Calculated properties

Holes in the valence band of Hg₂P₃Cl [C2/c] was studied in r2SCAN with spin–orbit coupling, where its Seebeck coefficient S at T = 300 K and doping concentration 1e+18 cm⁻³ equals 498 μV/K, its Seebeck coefficient S at T = 300 K and doping concentration 1e+19 cm⁻³ equals 304 μV/K, its Seebeck coefficient S at T = 300 K and doping concentration 1e+20 cm⁻³ equals 134 μV/K and its Seebeck coefficient S at T = 300 K and doping concentration 1e+21 cm⁻³ equals 43 μV/K.
Holes in Li2O2 [C2/m] was studied in HSE06 with spin–orbit coupling, where its Seebeck coefficient S at T = 300 K and doping concentration 1e+18 cm⁻³ equals 679 μV/K, its Seebeck coefficient S at T = 300 K and doping concentration 1e+19 cm⁻³ equals 481 μV/K, its Seebeck coefficient S at T = 300 K and doping concentration 1e+20 cm⁻³ equals 287 μV/K and its Seebeck coefficient S at T = 300 K and doping concentration 1e+21 cm⁻³ equals 130 μV/K.
Holes in BaTiTeO6 [P312] was studied in HSE06 with spin–orbit coupling, where its Seebeck coefficient S at T = 300 K and doping concentration 1e+18 cm⁻³ equals 700 μV/K, its Seebeck coefficient S at T = 300 K and doping concentration 1e+19 cm⁻³ equals 502 μV/K, its Seebeck coefficient S at T = 300 K and doping concentration 1e+20 cm⁻³ equals 310 μV/K and its Seebeck coefficient S at T = 300 K and doping concentration 1e+21 cm⁻³ equals 141 μV/K.
Within r2SCAN with spin–orbit coupling, electron carriers in ordered CdTe₀.₈S₀.₂ [R3m] (remark: The undoped crystal's own electrons and holes change the coefficient by 10 μV/K or more up to 10¹⁸ per cm³ at 900 K, and the second set's often at heavier doping and lower temperature too. Those values hang on the gap, and on giving electrons and holes the same relaxation time. r2SCAN usually makes a gap too narrow. HSE06 gives these bands a gap of 0.84 eV) is found to have a Seebeck coefficient S at T = 300 K and doping concentration 1e+18 cm⁻³ of -219 μV/K, a Seebeck coefficient S at T = 300 K and doping concentration 1e+19 cm⁻³ of -79 μV/K and a Seebeck coefficient S at T = 300 K and doping concentration 1e+20 cm⁻³ of -23 μV/K.